Calculated properties

PBE predicts that hexagonal TiNbSi [P-62m, #189] has a density of 5.71 g/cm³, a cohesive energy of 6.16 eV/atom and a states at Fermi level of 0.94 per eV per atom.
r²SCAN+U predicts that AgCrF5 [C2/c] has a density of 4.52 g/cm³.